DFT results

Cu2HgS2SiTe2 (Fmm2, no. 42); AM05 (remark: doubtful: it includes the strain energy of another functional's geometry); energy of mixing from Cu2HgSiTe4 and Cu2HgSiS4 in the I-42m structure 50.01 meV/atom